Simulation summary

At the DFT-PBEsol level, the (010) surface of KCO2H (Cmcm) (10.2 Å film) shows a specific surface energy of 0.3 J m⁻².

At the DFT-PBEsol level, the (10-10) surface of Y3NiZn2Al3 (P-62m) (12.0 Å film) shows a specific surface energy of 1.4 J m⁻².

According to BLYP, the (11-20) surface plane of ZnLaSi (P63/mmc) (4.2 Å thick film) (remark: doubtful: it includes the strain energy of another functional's geometry) has a specific surface energy of 1.0 J m⁻².

According to SevenNet-0 (machine-learned potential), the (100) surface plane of Ga5Ge (Cmmm) (11.7 Å thick film) has a specific surface energy of 0.2 J m⁻².

At the MACE-MPA-0 (machine-learned potential) level, the (11-20) surface plane of AlPtCaSr (R3m) (8.6 Å thick film) shows a specific surface energy of 0.6 J m⁻².

At the DFT-PBEsol level, the (100) surface plane of Cu8Au2Ge (C2/m) (12.6 Å thick film) shows a specific surface energy of 1.3 J m⁻².

According to r²SCAN+rVV10, the (010) surface plane of Al3Ir (Cmcm) (9.5 Å thick film) (remark: doubtful: it includes the strain energy of another functional's geometry) has a specific surface energy of 1.7 J m⁻².

At the DFT-PBEsol level, the (101) surface of SrCa2Au3 (P4/mmm) (3.4 Å film) shows a specific surface energy of 0.9 J m⁻².

According to r²SCAN+SOC, the (11-20) surface plane of ZnAg2Sr (R-3m) (9.1 Å thick film) has a specific surface energy of 0.8 J m⁻².

According to WC, the (110) surface plane of niobium diarsenide (NbAs2) (C2/m) (9.3 Å thick film) (remark: doubtful: it includes the strain energy of another functional's geometry) has a specific surface energy of 1.6 J m⁻².

At the DFT-PBEsol level, the (101) surface plane of Ga5FeRu4 (P4/mmm) (11.7 Å thick film) shows a specific surface energy of 2.4 J m⁻².

According to BLYP, the (111) surface plane of ReTl2Cl6 (Fm-3m) (5.6 Å thick film) (remark: not the ground state; doubtful: it includes the strain energy of another functional's geometry) has a specific surface energy of 0.0 J m⁻².

According to DFT (r2SCAN), the (10-11) surface plane of Hf2CN4 (P-3m1) (8.5 Å thick film) has a specific surface energy of 1.0 J m⁻².

According to optB88-vdW, the (10-11) surface plane of Sn6V6Hf (P6/mmm) (8.3 Å thick film) (remark: doubtful: it includes the strain energy of another functional's geometry) has a specific surface energy of 1.2 J m⁻².

At the HSE12s level, the (10-10) surface plane of AlPd6La2 (P-3m1) (5.0 Å thick film) (remark: doubtful: it includes the strain energy of another functional's geometry) shows a specific surface energy of 1.1 J m⁻².

According to DFT-PBEsol, the (010) surface plane of GaCuSTe (Cc) (12.0 Å thick film) has a specific surface energy of 0.4 J m⁻².